When HgGeSe2 in Pmn2_1 (+2.4% biaxial strain in the (001) plane, other dimensions held) is calculated with hybrid DFT (HSE06), the computed minimum vertical band gap is 1.030 eV.
When pyrochlore-type Zr2La2O7 (-2.4% uniaxial strain along [001], other dimensions held) is calculated with HSE06@PBE, the computed VBM–CBM gap is 5.57 eV.
We ran DFT (PBEsol) on MgAlCH in P4/mmm (+0.75% uniaxial strain along [110]) and found that its mean transverse normal strain is -0.226 %.
When HfSSe in P-3m1 is calculated with optB88-vdW, the C33 is 39.27 GPa and the C44 is 10.29 GPa.
We ran DFT (PBE) on CdRbF3 in Pm-3m and found that its εs is 15.6.
We ran DFT (PBEsol) on Zn8S7Se in P3m1 (at 10 GPa) and found that its lattice parameter a is 3.681 Å, its c-axis lattice parameter is 24.12 Å, its density is 4.848 g/cm3, its mean nearest-neighbour distance is 2.249 Å, its shortest center-to-vertex distance in the Se coordination polyhedron is 2.321 Å and its longest Se bond length in the first coordination shell is 2.347 Å.
We ran DFT (PBE) on Sr2ZrTiO6 in I4/m (+0.75% biaxial strain in the (001) plane) and found that its strain component in the direction normal to (001) is -0.455 %.
When delafossite AgLuO2 in R-3m (+1.5% uniaxial strain along [11-20], other dimensions held) is calculated with DFT (PBEsol), the εs is 11.2.